gas-phase dissociative ionization e⁻ + BMe2(NMe3) → BMe(NMe3) + CH3⁺ + 2 e⁻ by B2GP-PLYP-D3(BJ)//ωB97X-D3(BJ) (remark: not checked against measurements) → thermochemical threshold energy at 0 K 13.46 eV
aqueous cleavage of the Si-H bond of Si(SiH3)3-H (a cluster model of silicon) by HF2⁻ with NH4⁺, 3 further explicit waters, etchant at 1 mol/L, its parts already together, associative path by ωB97M-V/SMD//B3LYP-D4 (remark: this method missed its lab check; the change with temperature is unreliable) → Gibbs energy barrier at 80 °C (largest rise from the reactants or any minimum reached first) 98.1 kJ/mol, log10 of the Eyring rate per bond in s⁻¹ (80 °C, 1 mol/L of preassociated etchant) -1.6
amorphous oxide of In and Zn in the atomic ratio 1:5, In atom (with a share of the trapped electrons; neighbours O at 2.09, 2.18, 2.24 and 2.38 Å; nearest metal In at 2.80 Å; 2.05 Å from the defect) at an O vacancy holding one H (charge -1; as H on metal; the missing O was bonded to 3 In; nearest metals In at 2.1 Å, In at 2.1 Å, In at 2.3 Å, In at 3.5 Å and Zn at 3.5 Å) by r2SCAN ΔSCF (remark: not checked against measurements; a learned potential made the glass; it may ionize in a larger cell; metals trap two of the electrons, and in HSE06 such forms are almost never as stable as charge +1; without the cell's charged background, about 0.2 eV higher per unit of positive charge) → core-level In 3d binding-energy shift (relative to its element's mean in the defect-free film) -0.56 eV
gas-phase dissociative ionization e⁻ + AlMe2(SiCl3) → AlMe(SiCl3) + CH3⁺ + 2 e⁻ by PBE0-D3(BJ)//ωB97X-D3(BJ) (remark: not checked against measurements) → thermochemical threshold energy at 0 K 13.32 eV
Li–C pair (neutral atoms, isolated), lowest electronic state found, relative to the separate atoms by scalar-relativistic LDA (remark: not checked against measurements) → interaction energy (0.6 Å apart) 34.62 eV, interaction energy (0.7 Å apart) 21.86 eV, interaction energy (0.8 Å apart) 14.54 eV, interaction energy (0.9 Å apart) 9.742 eV, interaction energy (1 Å apart) 6.302 eV, interaction energy (1.1 Å apart) 3.790 eV
Ir(CO)₃ adsorbate on Ir(111) by r2SCAN+rVV10//rev-vdW-DF2 (remark: the same calculation in rev-vdW-DF2 missed its lab check) → formation energy (against Ir(s), CH4(g), H2O(g) and H2(g)) 4.23 eV
3C-silicon carbide, diffusion of interstitial N, path: the lowest for long-range travel, charge 0 by r2SCAN meta-GGA (remark: a rival form or path lies close; not checked against measurements) → lowest principal value of the saddle's elastic dipole less the ground state's orientation average (positive if it expands the crystal) -20.1 eV, middle principal value of the saddle's elastic dipole less the ground state's orientation average (positive if it expands the crystal) -4.0 eV, highest principal value of the saddle's elastic dipole less the ground state's orientation average (positive if it expands the crystal) 11.4 eV
CNH₂* on Al/Sc-terminated Al₃Sc(111) by optB88-vdW//rev-vdW-DF2 (remark: the same calculation in rev-vdW-DF2 missed its lab check) → formation energy (against CH4(g), NH3(g) and H2(g)) 1.49 eV